Computed values

YTeBr (Pmmn, no. 59), nanosheet, 1-layer-thick film
functional: HSE06+D3
E_vac − E_VBM: 5.96 eV

MgCdZn2Se4 (Cm), (010) surface, 4.1 Å film
functional: LDA
E_vac − E_VBM: 6.06 eV

PoHgSe2 (C2/m, no. 12), nanosheet, 4 monolayers
functional: HSEsol
E_vac − E_VBM: 5.39 eV

LaYS3 (P21/m, no. 11), (001) surface plane, film thickness 15.6 Å
functional: GGA-PBEsol
E_vac − E_VBM: 5.71 eV

Cs2SnZn2Te4 (C2/m), (010) surface, 4.5 Å film
functional: N12-SX
E_vac − E_VBM: 4.47 eV

Ga3TeSeS, Al_Ga center (next to 1 Ga, 1 S and 2 Te) in a sheet, doped with 16.7% aluminum
functional: LDA
remark: doubtful
E_vac − E_VBM: 5.52 eV

Ca2MgO3 (Immm, no. 71), (001) surface plane, film thickness 19.5 Å
functional: rMS-RPBEl
E_vac − E_VBM: 3.11 eV

CaTiO3 (R-3, no. 148), (10-11) surface plane, film thickness 13.1 Å
functional: r²SCAN+rVV10
E_vac − E_VBM: 5.28 eV